Relaxed structures from a DFT study of Cl substituting for Ti at the coincidence interface of C54 TiSi2(001) with N-terminated TiN(111)

They can include metastable forms and reference structures, such as a clean host or a free molecule. Learned potentials proposed many of the starting structures, and made any amorphous part.

A slab (N76Si80Ti97), relaxed in r2SCAN with the first 59 atoms held:
253
Lattice="11.873 4.1324 0 2.3153 12.3972 0 0 0 33.91" pbc="T T F"
Ti 6.746 12.921 12.448
Ti 1.578 0.713 12.522
Ti 6.043 2.951 12.542
Ti 7.681 5.336 12.515
Ti 4.798 5.538 12.549
Ti 12.162 7.48 12.549
Ti 9.275 7.725 12.517
Ti 6.421 7.929 12.505
Ti 3.5 8.15 12.505
Ti 7.993 10.312 12.549
Ti 5.175 10.5 12.481
Ti 3.167 3.127 12.57
Ti 10.599 5.1 12.567
Ti 1.856 5.755 12.616
Ti 10.864 10.109 12.579
Ti 2.295 10.737 12.608
Ti 12.488 12.507 12.615
Ti 9.603 12.75 12.583
Ti 11.27 15.127 12.567
N 4.554 2.164 13.589
N 1.678 2.338 13.645
N 10.671 6.753 13.614
N 7.794 7.007 13.595
N 2.052 7.411 13.627
N 6.182 4.607 13.705
N 6.521 9.55 13.667
N 10.901 11.841 13.749
N 5.36 12.186 13.702
N 9.073 4.479 13.825
N 9.327 9.389 13.814
N 3.772 9.729 13.78
N 8.017 12.063 13.768
N 2.46 12.357 13.805
N 9.78 14.42 13.758
N 12.162 9.112 13.855
N 12.675 14.261 13.866
N 3.288 4.793 14.218
N 4.884 7.175 14.187
Si 6.691 12.444 15.05
Si 4.202 8.616 15.145
Ti 4.228 11.303 15.128
Ti 9.151 11.1 15.164
Ti 4.386 2.995 15.349
Si 9.044 5.598 15.298
Si 4.327 5.831 15.348
Ti 6.818 7.095 15.321
Ti 11.35 15.359 15.311
Si 1.913 1.937 15.376
Si 6.701 4.378 15.406
Ti 11.506 7.205 15.37
Si 9.211 8.439 15.38
Si 6.61 9.917 15.395
Si 11.436 12.152 15.444
Si 13.279 13.705 15.445
Si 9.079 14.273 15.39
Si 11.72 4.642 15.452
Ti 1.909 7.104 15.523
Si 11.635 9.757 15.483
Si 2.072 4.324 15.581
N 0.057 0.026 6.519
N 4.558 2.206 6.512
N 1.672 2.425 6.52
N 9.057 4.37 6.523
N 6.173 4.591 6.523
N 3.288 4.813 6.53
N 10.67 6.77 6.522
N 7.788 6.981 6.512
N 4.9 7.196 6.518
N 2.02 7.417 6.542
N 12.283 9.168 6.538
N 9.408 9.379 6.518
N 6.522 9.592 6.504
N 3.632 9.807 6.517
N 11.026 11.769 6.539
N 8.145 11.99 6.509
N 5.254 12.208 6.5
N 12.634 14.158 6.536
N 9.763 14.379 6.526
Ti 3.053 1.477 7.331
Ti 12.047 5.822 7.349
Ti 9.166 6.039 7.343
Ti 6.284 6.261 7.342
Ti 7.902 8.651 7.332
Ti 5.017 8.867 7.333
Ti 9.516 11.044 7.347
Ti 6.636 11.263 7.318
Ti 3.754 11.476 7.332
Ti 8.251 13.658 7.337
Ti 7.55 3.651 7.351
Ti 4.666 3.869 7.351
Ti 1.787 4.086 7.361
Ti 3.4 6.478 7.363
Ti 10.783 8.431 7.354
Ti 2.137 9.083 7.37
Ti 12.395 10.827 7.383
Ti 11.133 13.433 7.368
Ti 12.748 15.825 7.355
N 1.56 0.751 8.874
N 6.064 2.924 8.875
N 3.172 3.152 8.881
N 10.56 5.099 8.886
N 7.687 5.311 8.88
N 4.786 5.532 8.894
N 1.904 5.752 8.906
N 12.167 7.501 8.886
N 9.288 7.712 8.881
N 6.401 7.917 8.867
N 3.519 8.138 8.886
N 10.9 10.106 8.91
N 8.029 10.32 8.867
N 5.136 10.54 8.858
N 2.256 10.748 8.889
N 12.513 12.495 8.912
N 9.646 12.714 8.891
N 6.759 12.938 8.865
N 11.265 15.103 8.901
Ti 4.561 2.234 10.02
Ti 1.671 2.424 10.042
Ti 9.066 4.371 10.035
Ti 10.676 6.762 10.038
Ti 7.778 6.968 10.024
Ti 4.897 7.191 10.023
Ti 9.405 9.375 10.03
Ti 6.517 9.588 10.017
Ti 3.638 9.8 10.036
Ti 8.146 11.987 10.008
Ti 5.25 12.2 9.985
Ti 9.764 14.391 10.037
Ti 6.174 4.596 10.071
Ti 3.294 4.816 10.07
Ti 2.022 7.401 10.095
Ti 12.288 9.164 10.064
Ti 11.026 11.773 10.091
Ti 2.378 12.409 10.059
Ti 12.65 14.152 10.068
N 6.644 11.252 11.228
N 3.058 1.486 11.259
N 7.57 3.651 11.299
N 4.665 3.881 11.309
N 1.793 4.089 11.321
N 12.067 5.813 11.29
N 9.186 6.041 11.294
N 6.273 6.253 11.291
N 3.397 6.466 11.327
N 10.784 8.451 11.298
N 7.893 8.651 11.268
N 5.026 8.847 11.255
N 2.135 9.08 11.328
N 9.498 11.059 11.322
N 3.772 11.46 11.295
N 11.13 13.45 11.332
N 8.259 13.67 11.264
N 12.772 15.82 11.328
N 12.389 10.828 11.353
Ti 3.099 9.161 17.386
Ti 7.898 9.151 17.439
Si 7.861 11.883 17.387
Ti 5.547 13.334 17.394
Ti 10.242 13.296 17.438
Ti 10.292 5.036 17.476
Ti 5.532 5.077 17.485
Si 3.235 6.437 17.532
Si 5.504 7.819 17.493
Si 10.285 10.518 17.505
Si 5.518 10.653 17.479
Si 3.06 11.868 17.488
Si 12.657 14.765 17.534
Si 0.867 2.324 17.628
Si 5.579 2.346 17.554
Si 7.863 3.647 17.552
Si 3.192 3.653 17.57
Si 7.99 6.447 17.557
Si 10.263 7.731 17.577
Ti 12.71 9.163 17.655
Si 12.58 11.853 17.689
Ti 3.185 5.065 19.627
Si 5.568 6.476 19.621
Si 3.106 7.801 19.634
Si 7.928 7.776 19.646
Ti 5.518 9.191 19.637
Si 3.202 10.562 19.644
Si 7.937 10.576 19.574
Si 5.455 11.919 19.602
Si 10.233 11.889 19.601
Ti 7.865 13.286 19.569
Ti 0.827 0.864 19.715
Si 3.196 2.328 19.694
Si 5.489 3.641 19.652
Si 10.232 3.658 19.686
Ti 7.93 5.041 19.703
Si 10.373 6.442 19.672
Ti 10.325 9.179 19.656
Ti 12.607 13.337 19.689
Si 10.271 14.71 19.668
Si 0.833 3.576 19.767
Si 12.742 10.583 19.76
Si 4.434 4.612 21.739
Si 6.782 8.482 21.736
Si 11.639 8.723 21.722
Ti 6.699 11.225 21.731
Si 9.009 12.561 21.713
Si 6.604 13.829 21.666
Ti 6.689 3.013 21.839
Si 11.436 5.589 21.802
Si 6.705 5.802 21.803
Ti 9.153 7.083 21.848
Ti 4.36 7.156 21.799
Si 2.041 8.62 21.769
Si 4.293 9.784 21.844
Si 9.07 9.833 21.757
Ti 11.442 11.31 21.822
Si 11.368 13.983 21.848
Ti 13.821 15.357 21.799
Si 9.128 4.368 21.881
Si 2.086 5.676 21.857
Si 4.423 12.653 21.951
Ti 2.011 3.028 22.095
Si 4.347 3.002 23.444
Si 11.284 7.252 23.564
Si 8.93 13.755 23.727
Si 1.713 7.386 23.779
Si 6.781 9.746 23.833
Si 11.481 4.281 23.934
Si 6.918 4.651 23.868
Si 9.089 8.598 23.919
Si 11.484 10.014 23.889
Ti 9.052 11.157 23.933
Ti 6.862 7.175 23.996
Ti 4.415 11.144 24
Ti 3.46 5.422 24.075
Si 9.21 5.633 24.125
Si 4.569 8.46 24.07
Si 11.217 12.676 24.053
Si 13.717 14.222 24.119
Ti 11.251 15.326 24.06
Si 2.264 1.392 24.321
Si 1.462 3.693 24.753
Si 6.777 13.368 25.238
Ti 5.875 3.081 25.469
Si 5.486 5.602 25.623
Ti 10.947 8.643 25.789
Si 6.918 11.1 25.854
Si 3.307 12.542 25.913
Ti 3.435 9.941 26.02
Ti 9.253 12.943 26.03
Si 8.452 7.776 26.061
Ti 12.403 13.393 26.148
Ti 10.403 3.816 26.215
Ti 7.877 5.18 26.198
Si 11.083 11.165 26.162
Si 10.209 6.33 26.595
Si 8.933 10.24 26.664
Si 10.493 15.077 26.689

A slab (ClN76Si80Ti96), relaxed in r2SCAN with the first 59 atoms held:
253
Lattice="11.873 4.1324 0 2.3153 12.3972 0 0 0 33.91" pbc="T T F"
Ti 6.746 12.921 12.448
Ti 1.578 0.713 12.522
Ti 6.043 2.951 12.542
Ti 7.681 5.336 12.515
Ti 4.798 5.538 12.549
Ti 12.162 7.48 12.549
Ti 9.275 7.725 12.517
Ti 6.421 7.929 12.505
Ti 3.5 8.15 12.505
Ti 7.993 10.312 12.549
Ti 5.175 10.5 12.481
Ti 3.167 3.127 12.57
Ti 10.599 5.1 12.567
Ti 1.856 5.755 12.616
Ti 10.864 10.109 12.579
Ti 2.295 10.737 12.608
Ti 12.488 12.507 12.615
Ti 9.603 12.75 12.583
Ti 11.27 15.127 12.567
N 4.554 2.164 13.589
N 1.678 2.338 13.645
N 10.671 6.753 13.614
N 7.794 7.007 13.595
N 2.052 7.411 13.627
N 6.182 4.607 13.705
N 6.521 9.55 13.667
N 10.901 11.841 13.749
N 5.36 12.186 13.702
N 9.073 4.479 13.825
N 9.327 9.389 13.814
N 3.772 9.729 13.78
N 8.017 12.063 13.768
N 2.46 12.357 13.805
N 9.78 14.42 13.758
N 12.162 9.112 13.855
N 12.675 14.261 13.866
N 3.288 4.793 14.218
N 4.884 7.175 14.187
Si 6.691 12.444 15.05
Si 4.202 8.616 15.145
Ti 4.228 11.303 15.128
Ti 9.151 11.1 15.164
Ti 4.386 2.995 15.349
Si 9.044 5.598 15.298
Si 4.327 5.831 15.348
Ti 6.818 7.095 15.321
Ti 11.35 15.359 15.311
Si 1.913 1.937 15.376
Si 6.701 4.378 15.406
Ti 11.506 7.205 15.37
Si 9.211 8.439 15.38
Si 6.61 9.917 15.395
Si 11.436 12.152 15.444
Si 13.279 13.705 15.445
Si 9.079 14.273 15.39
Si 11.72 4.642 15.452
Ti 1.909 7.104 15.523
Si 11.635 9.757 15.483
Si 2.072 4.324 15.581
N 0.057 0.026 6.519
N 4.558 2.206 6.512
N 1.672 2.425 6.52
N 9.057 4.37 6.523
N 6.173 4.591 6.523
N 3.288 4.813 6.53
N 10.67 6.77 6.522
N 7.788 6.981 6.512
N 4.9 7.196 6.518
N 2.019 7.417 6.543
N 12.283 9.168 6.538
N 9.409 9.379 6.518
N 6.522 9.592 6.503
N 3.632 9.807 6.517
N 11.026 11.769 6.539
N 8.145 11.99 6.509
N 5.254 12.208 6.5
N 12.634 14.158 6.536
N 9.763 14.379 6.526
Ti 3.053 1.476 7.331
Ti 12.047 5.822 7.35
Ti 9.166 6.039 7.343
Ti 6.284 6.261 7.342
Ti 7.902 8.651 7.332
Ti 5.017 8.867 7.333
Ti 9.516 11.044 7.348
Ti 6.636 11.263 7.318
Ti 3.754 11.476 7.332
Ti 8.251 13.658 7.337
Ti 7.55 3.651 7.351
Ti 4.666 3.869 7.351
Ti 1.787 4.086 7.361
Ti 3.4 6.478 7.363
Ti 10.783 8.431 7.354
Ti 2.137 9.083 7.37
Ti 12.395 10.827 7.383
Ti 11.133 13.433 7.368
Ti 12.748 15.825 7.356
N 1.559 0.751 8.874
N 6.064 2.924 8.876
N 3.172 3.152 8.881
N 10.56 5.099 8.886
N 7.686 5.311 8.88
N 4.786 5.532 8.894
N 1.904 5.752 8.906
N 12.167 7.501 8.886
N 9.288 7.712 8.881
N 6.401 7.917 8.867
N 3.519 8.138 8.886
N 10.9 10.107 8.91
N 8.028 10.32 8.868
N 5.136 10.54 8.858
N 2.256 10.748 8.89
N 12.513 12.495 8.912
N 9.646 12.714 8.892
N 6.759 12.938 8.865
N 11.266 15.103 8.901
Ti 4.561 2.233 10.02
Ti 1.672 2.425 10.043
Ti 9.066 4.371 10.035
Ti 10.676 6.763 10.037
Ti 7.778 6.968 10.024
Ti 4.897 7.191 10.023
Ti 9.405 9.376 10.031
Ti 6.517 9.589 10.016
Ti 3.638 9.8 10.036
Ti 8.146 11.988 10.008
Ti 5.249 12.2 9.986
Ti 9.764 14.391 10.037
Ti 6.175 4.596 10.07
Ti 3.294 4.816 10.069
Ti 2.022 7.402 10.095
Ti 12.289 9.165 10.065
Ti 11.026 11.773 10.091
Ti 2.378 12.409 10.06
Ti 12.651 14.152 10.068
N 6.644 11.252 11.228
N 3.058 1.486 11.259
N 7.57 3.651 11.299
N 4.665 3.881 11.309
N 1.794 4.09 11.321
N 12.067 5.813 11.29
N 9.186 6.041 11.294
N 6.272 6.252 11.291
N 3.397 6.466 11.327
N 10.784 8.451 11.298
N 7.893 8.651 11.267
N 5.026 8.847 11.256
N 2.135 9.081 11.327
N 9.499 11.059 11.323
N 3.772 11.46 11.295
N 11.129 13.45 11.332
N 8.259 13.67 11.264
N 12.772 15.82 11.328
N 12.388 10.828 11.353
Ti 3.096 9.142 17.375
Ti 7.898 9.149 17.425
Si 3.057 11.849 17.448
Si 7.868 11.9 17.392
Ti 5.548 13.338 17.377
Ti 10.285 5.034 17.461
Ti 5.528 5.078 17.514
Si 3.236 6.42 17.545
Si 5.498 7.809 17.502
Si 10.286 10.527 17.519
Si 5.506 10.636 17.45
Ti 10.243 13.297 17.457
Si 12.648 14.768 17.525
Si 0.86 2.353 17.591
Si 5.586 2.352 17.589
Si 7.853 3.645 17.566
Si 3.19 3.656 17.58
Si 7.986 6.45 17.565
Si 10.254 7.735 17.562
Ti 12.715 9.177 17.659
Si 12.583 11.851 17.701
Si 7.967 10.558 19.533
Si 5.465 11.926 19.538
Ti 0.785 0.87 19.607
Si 3.17 7.783 19.637
Si 7.879 7.786 19.64
Ti 5.531 9.216 19.625
Ti 10.329 9.155 19.649
Si 3.182 10.547 19.589
Si 10.276 11.894 19.649
Ti 7.861 13.279 19.622
Si 3.209 2.28 19.686
Si 0.821 3.577 19.727
Si 5.454 3.639 19.726
Si 10.189 3.679 19.662
Ti 3.182 5.044 19.669
Ti 7.885 5.058 19.729
Si 10.325 6.423 19.654
Si 5.528 6.512 19.696
Ti 12.627 13.354 19.684
Si 10.241 14.716 19.696
Si 12.755 10.589 19.782
Ti 6.778 11.216 21.63
Si 4.289 12.521 21.648
Si 11.377 5.547 21.725
Si 2.117 8.62 21.67
Si 11.568 8.57 21.74
Si 9.095 9.839 21.723
Si 1.994 5.43 21.848
Si 6.637 5.857 21.826
Ti 9.114 7.103 21.799
Si 6.802 8.589 21.789
Si 4.338 9.979 21.805
Si 9.088 12.604 21.756
Si 6.536 13.731 21.75
Ti 13.775 15.362 21.75
Ti 6.671 3.021 21.909
Si 9.105 4.415 21.891
Si 4.345 4.572 21.916
Ti 11.494 11.229 21.895
Si 11.399 14.006 21.861
Ti 1.954 2.827 21.963
Ti 4.322 7.228 22.001
Si 1.737 7.072 23.519
Si 4.271 2.761 23.554
Si 11.386 7.066 23.654
Si 9.204 13.755 23.845
Si 6.788 4.724 23.873
Si 9.168 8.61 23.89
Si 1.955 9.764 23.854
Si 7.103 9.995 23.88
Ti 9.41 11.191 23.872
Ti 5.263 12.099 23.904
Si 9.041 5.769 24.038
Ti 6.811 7.337 24.03
Si 4.869 9.203 24.05
Si 11.61 9.566 24.104
Si 11.566 12.768 24.072
Ti 11.314 15.407 24.06
Si 13.838 16.29 24.143
Ti 2.893 4.838 24.236
Si 1.888 2.488 24.581
Si 5.048 5.68 25.413
Ti 3.19 7.851 25.388
Si 7.537 12.784 25.43
Ti 5.923 3.058 25.469
Si 3.58 10.429 25.628
Si 1.155 0.453 25.822
Ti 7.563 5.517 26.121
Si 8.334 8.189 26.062
Ti 10.121 13.066 26.105
Ti 12.856 14.376 26.125
Ti 10.317 4.987 26.173
Si 10.819 10.398 26.227
Si 8.498 10.68 26.35
Si 12.574 11.953 26.403
Si 8.365 3.166 26.657
Si 8.89 6.726 27.835
Cl 11.055 6.417 28.017
